ordered Hf0.5Zr0.5O2 (Pc, monoclinic), H interstitial neighboring La at the Zr position, -2 charge state, polar o-phase, Hf and Zr ordered on alternate (001) planes | DFT (r2SCAN) (remark: such values missed their lab check) | O 1s binding energy shift relative to defect-free bulk in the initial-state approximation (single atom 2.0 Å from the defect centre): -0.40 eV | O 1s binding energy shift relative to defect-free bulk in the initial-state approximation (single atom 2.1 Å from the defect centre): -0.51 eV | initial-state O 1s BE shift vs. pristine bulk (one atom at 2.4 Å from the defect center, lower-valued of 2 distinct environments there): -0.42 eV | O 1s BE(defective) − BE(pristine), initial state only, single atom, higher-valued of 2 kinds of site at 2.4 Å from the defect centre: 0.02 eV | O 1s binding energy shift relative to defect-free bulk in the initial-state approximation (single atom 2.9 Å from the defect centre): -0.48 eV | initial-state O 1s BE shift vs. pristine bulk (one atom at 3.1 Å from the defect center, lower-valued of 2 distinct environments there): -0.24 eV
wurtzite GaN (P6_3mc, hexagonal), Sc at the Ga position neighboring Cd at the Ga position, charge 0, spin 1/2, about Cs symmetry, nucleus: Ga with 4 N at 1.93 to 1.95 Å, 1.95 Å from the atom with the most spin | DD-PBE0 on HSE06 geometries (remark: the isotropic part lacks core polarization) | ⁶⁹Ga isotropic hyperfine coupling: -79.5 MHz | anisotropic part (A∥ − a_iso)/2 of the ⁶⁹Ga hyperfine interaction: 1.25 MHz
gaseous Pt(CO)3(CNMe)⁻, doublet, in loosely held pieces, anion of: tricarbonyl(methyl isocyanide)platinum | ωB97X-D3(BJ) | zero-point energy: 1.872 eV
Si(100)(2×1) with two H atoms per dimer (one on each Si), etch step H2O2(g) → H2O (near the surface, with no covalent bond to it) + O (on a further Si and a further Si), with the surface's Si-Si parted (the first reaction of H2O2 near the Si-Si dimer bond of (*Si)2(*SiH)SiH; biaxially strained by -2%), supercell cross-section 1.14 nm² | r2SCAN+rVV10 (remark: this method missed its lab check on barriers; another bond may react more easily) | Ea (from the adsorbed state): 0.76 eV | transition-state energy minus the sum of the isolated reactant energies: 0.50 eV | Ea (reverse): 5.88 eV | overall energy barrier (largest rise from any state to a later one): 0.76 eV
amorphous oxide with a metal composition of In:Ga:Zn = 3:2:1, Ga atom (bonded to 4 O and 1 H; to 5 O without the defect; 1.87 Å from the defect) at an O vacancy holding two H (charge 0; as two H on metals; the missing O was bonded to 3 In and 1 Ga; nearest metals In at 2.1 Å, Ga at 2.2 Å, In at 2.4 Å, In at 2.4 Å and Ga at 3.7 Å) | DFT (r2SCAN) (remark: such values missed their lab check; a learned potential made the glass) | C_Q(⁷¹Ga): 19.5 MHz | η (EFG): 0.46
rutile GeO2, Ag at the Ge position, charge 0, spin 1/2, about D2h symmetry, nucleus: O with 2 Ge at 1.86 to 1.90 Å and 1 Ag at 1.97 Å, 1.97 Å from the atom with the most spin, mean of 4 alike | DD-PBE0 on HSE06 geometries | a_iso(¹⁷O): -18.8 MHz | ¹⁷O dipolar hyperfine coupling T (A∥ = a_iso + 2T): -7.26 MHz | ¹⁷O quadrupolar coupling constant CQ: 10.3 MHz | Voronoi spin population of the atom: 0.038 electrons
bond-cleaving attack of HF, accompanied by HCl, on the Si–N bond of the Si3N4 cluster model Si(NH2)(OH)2-NHSiH3 in water, reactants plus 3 explicit H2O, preformed etchant complex conc. 1 M, associative mechanism | ωB97M-V/C-PCM//B3LYP-D4 (remark: this method missed its lab check; in ωB97M-V/SMD it lies below a neighboring minimum, so is no barrier from that side) | relative Gibbs energy of TS2 (hydrogen transfer, 25 °C, separated reactants as zero): -55.1 kJ mol⁻¹
Aurivillius-phase Ta2Bi2SrO9 (Cmc2_1, orthorhombic), Ar interstitial | DFT (r2SCAN) | r_min(Ar–O), charge state q = 0: 2.61 angstrom
amorphous In-Ga-Zn oxide (In:Ga:Zn = 2:1:2), O atom (bonded to 1 In, 2 Ga and 1 Zn at 1.88 to 2.29 Å), defect-free, quenched sample 5 | DFT (r2SCAN) (remark: such values missed their lab check; a learned potential made the glass) | oxygen-17 quadrupolar coupling C_Q: 1.27 MHz | η (EFG): 0.60
post-reactive complex for ReF6 + AlH3 → ReHF5 + AlH2F (ligand exchange, gas phase), doublet state | PW6B95-D3(BJ)//ωB97X-D3(BJ) (remark: not checked against measurements; strong spin-orbit coupling is left out) | ΔH(298 K) relative to separated reactants: -218.0 kJ mol⁻¹
SiO2 layer on the 4H-SiC(11-20) surface, Si atom (bonded to 2 O at 1.62 to 1.68 Å, 1 C at 1.94 Å and 1 Si at 2.43 Å; 1.3 Å from the defect's centre; 0.6 Å into the amorphous SiO2 from the interface) at an O vacancy (charge 0; 0.6 Å into the amorphous SiO2 from the interface) in a stack | HSE06 ΔSCF (remark: atoms' shifts narrowly missed their lab check; one small model of the interface; the frozen core made Si's shifts 12% too large in test molecules) | defect-induced shift in the Si 2p binding energy of the same atom: -0.63 eV
fluorinated bixbyite In2O3(111), with 3.4 bridging F per nm², surface In atom (bonded to 5 O, and to O of the adsorbate; 1.5 Å below the adsorbate-free surface's top heavy atom; one of 2 alike) beside reacted HCOOH (split into CHO2 (on In) and H (on O)), coverage 0.56 per nm² | PBEsol ΔSCF on r2SCAN+rVV10 geometries (remark: its lab check passed, but had no case like this; other products may be lower) | In 3d5/2 chemical shift referenced to the substrate's own In 3d5/2 line: 0.36 eV
MFM capacitor of tetragonal (P4mm) PbZr0.5Ti0.5O3 (001) with its TiN(001) top and bottom electrodes shorted, 17 cation planes thick, ending in (Zr,Ti)O2, ordered alloy, rock-salt TiN strained to fit the film, abrupt single-domain model, planes counted from the interface that the polarization points away from | r2SCAN+rVV10 (remark: not checked against measurements; the electrode is strained by up to 5.5%) | cation ⟨q_Bader⟩ in cation layer 13: 2.45 e | cation ⟨q_Bader⟩ in cation layer 14: 1.39 e | cation ⟨q_Bader⟩ in cation layer 15: 2.43 e | cation ⟨q_Bader⟩ in cation layer 16: 1.38 e | cation ⟨q_Bader⟩ in cation layer 17: 2.18 e
interstitial H in amorphous In-Al-Zn oxide (In:Al:Zn = 3:1:2), 154-atom sample no. 3, Fermi level at the conduction band minimum, against ½H2 | HISS (remark: a learned potential made the glass; the activation energy is too high, to judge by measurements on In-Ga-Zn oxides) | E_f + Em (lowest formation energy, long-range migration barrier), q = +1: 0.68 eV
quartz (SiO2) (P3_221, trigonal), Hf at the Si position neighboring F at the O position, overall spin moment 1 μB when the defect charge is 0, 0 μB when it is -1, metastable arrangement when it is -1 | DD-r2SCAN (remark: it has rearranged away from the named sites; one charge is never the lowest (negative U); such values missed their lab check) | Franck–Condon shift dFC in charge state 0, from the geometry of charge state -1: 1.97 eV | Franck–Condon shift dFC in charge state -1, from the geometry of charge state 0: 2.19 eV
a shorted capacitor of polar (Pca21) Hf0.5Zr0.5O2 (001) between W(110) electrodes, 8 cation planes thick, ordered alloy, bcc W strained to fit the film, abrupt single-domain model, polarization counted from cubic fluorite, with Mo in place of the metal of the electrode's first plane at its top interface, polarized toward the top interface | r2SCAN+rVV10 (remark: not checked against measurements) | out-of-plane zero-field polarization of the structure at the film center, relative to cubic fluorite: 55.0 μC/cm² | mid-film electric displacement: 55.2 μC/cm² | out-of-plane lattice strain in the center of the film relative to bulk under the same in-plane strain: -0.2 % | bulk value of the average out-of-plane cation–anion polar shift: 0.29 angstrom